Computed values

Crystal  Method  IP [eV]
beta-hafnium nitride chloride (0001)  r2SCAN+D4  6.9